Simulation summary

Q: What does DFT (r2SCAN) give for monoclinic SnGeSi2O8 in Pm?
A: The V/N is 9.2 A^3/atom.

Q: What does TM give for a freestanding sheet of hexagonal Ni2SnTe2 in P63/mmc (number of layers: 1) (remark: doubtful: it includes the strain energy of another functional's geometry)?
A: The formation energy from the elements is -0.27 eV atom⁻¹.

Q: What does rMS-RPBEl give for a neutral Al-on-La antisite in La2Cu3ZnAl4 in P-4m2 (30-atom cell)?
A: The density of electronic states g(E) within roughly 0.4 eV on either side of the Fermi level is 0.481 states/eV per atom.

Q: What does r2SCAN+rVV10 give for Ge incorporated on the Si sublattice (Ge_Si) (site 2 of 2) in tetragonal ZrTiPt2Si2 in P-4m2 (1 out of 8)?
A: The computed largest energy gap near the Fermi level is 1.224 eV and the computed highest occupied to lowest unoccupied eigenvalue gap is 1.224 eV.

Task: estimate the DFT (r2SCAN) result for Hg incorporated on the Zn sublattice (Hg_Zn) (next to 7 Cu, 1 Pt and 6 Zn) in trigonal PtCu2Zn3 in P-3m1 (1 out of 18).
Answer: substitution energy E_sub 0.87 eV

Task: estimate the PET-OMat-S (machine-learned potential) result for tetragonal VNi in P4/nmm.
Answer: bulk modulus B_0 198 GPa

Q: What does BEEF-vdW give for a thin (010)-oriented layer of Y3Si (t ≈ 14 Å, outermost Y atoms replaced with La)?
A: The density of electronic states g(E) within roughly 0.2 eV on either side of the Fermi level is 1.292 states/eV per atom.

Task: estimate the DFT-PBEsol result for CuZn3Ga in Cmcm (remark: without LO-TO splitting).
Answer: maximum zone-center phonon frequency (no LO-TO splitting) 223 1/cm

Task: estimate the hybrid DFT (HSE06) result for NaAuSe2 in P21/c.
Answer: computed largest energy gap near the Fermi level 1.621 eV and computed highest occupied to lowest unoccupied eigenvalue gap 1.621 eV

Task: estimate the r2SCAN+rVV10 result for a neutral vacancy on the Cl sublattice (v_Cl) in trigonal TlGeVCl6 in P312 (27-atom simulation cell).
Answer: total spin magnetic moment of the cell 7 μB and largest on-site spin moment 2.243 μB

Q: What does DFT (r2SCAN) give for a neutral C interstitial in PtZn7 in Fm-3m (32-atom cell, Zn-rich)?
A: The formation energy is 2.93 eV.

In the lab, undoped Cu2HgGeS4 (high-temperature orthorhombic, Pmn21) shows a band gap of 1.6 eV.
Q: What does r2SCAN+SOC give for Sn incorporated on the Ge sublattice (Sn_Ge) in wurtzite-stannite Cu2HgGeS4 in Pmn21 (1 out of 4)?
A: The computed largest energy gap near the Fermi level is 0.254 eV and the computed highest occupied to lowest unoccupied eigenvalue gap is 0.254 eV.

Task: estimate the PET-MAD-S 1.6 (machine-learned potential) result for Pb4Si4Ge5C3 in Imm2.
Answer: V/N 21.4 A^3/atom

Q: What does hybrid DFT (HSE06) give for orthorhombic HfTiCrSi2 in Cmmm?
A: The density of electronic states g(E) within roughly 0.4 eV on either side of the Fermi level is 0.301 states/eV per atom.

Task: estimate the DFT (r2SCAN) result for a (110) slab of tetragonal NbCuAl in I4mm (8.1 Å thick layer).
Answer: surface energy σ 1.96 J/m²

Task: estimate the DFT (r2SCAN) result for monoclinic CdNb2O6 in C2/m.
Answer: average distance from Nb to its 6 nearest neighbors 2.025 Å

Q: What does PET-MAD-S 1.6 (machine-learned potential) give for Pb substituting for K in rhombohedral KNbO3 in R3m (1 in 7)?
A: The substitution energy E_sub is 2.19 eV.

As measured, Cu2O (cuprite, Pn-3m) has a band gap of 2.0 eV.
Q: What does DFT (r2SCAN) give for orthorhombic Cu2O in Cmcm?
A: The computed lowest direct bandgap is 1.209 eV.

Q: What does DFT (r2SCAN) give for a (110) slab of tetragonal BeCN2 in I-42d (10.9 Å thick layer)?
A: The computed E_gap is 4.79 eV.

Q: What does DFT (r2SCAN) give for a neutral S vacancy (site 2 of 5) in Hf2Ti2S5Se3 in Pm (24-atom cell, from the pure elements) (remark: doubtful: it includes the strain energy of another functional's geometry)?
A: The formation energy is 3.23 eV.

Task: estimate the DFT (r2SCAN) result for a (110) slab of cubic TiRuCoAl in F-43m (4.2 Å thick layer).
Answer: work function 4.59 eV

Q: What does OFR2 give for Ge substituting for Sn in AuIn3SnSb in Pmm2 (1 in 4)?
A: The density of electronic states g(E) within roughly 0.4 eV on either side of the Fermi level is 0.489 states/eV per atom.

Task: estimate the hybrid DFT (HSE06) result for Ag incorporated on the Rh sublattice (Ag_Rh) (site 2 of 3) in orthorhombic Sr2MgRh4As3 in C222 (1 out of 12) (remark: doubtful: it includes the strain energy of another functional's geometry).
Answer: substitution energy E_sub 1.78 eV

Task: estimate the hybrid DFT (HSE06) result for Sb incorporated on the Ga sublattice (Sb_Ga) in rhombohedral perovskite LaGaO3 (1 out of 6).
Answer: unit-cell parameter a 5.599 Å, c lattice constant 13.90 Å, avg. dopant–NN distance (6 neighbors) 2.234 Å and per-atom volume change ΔV/V_0 6.905 %